- TaN (P-6m2, no. 187), Cl at an interstitial site, most stable site, Cl takes a site of N and pushes that atom out, Cl next to 6 Ta and 4 N, host N displaced off the lattice sites: r2SCAN lowest of the three local vibrational mode energies of Cl (host atoms fixed) 50 meV, Cl vibrational energy ħω (middle of three modes, frozen host lattice) 57 meV, ħω_max of the three Cl modes (fixed host) 60 meV
- Fe (Im-3m, no. 229), bound vacancy–chlorine pair, ferromagnetic, Cl next to 14 Fe: RPBE lowest of the three local vibrational mode energies of Cl (host atoms fixed) 7 meV, Cl vibrational energy ħω (middle of three modes, frozen host lattice) 7 meV, ħω_max of the three Cl modes (fixed host) 7 meV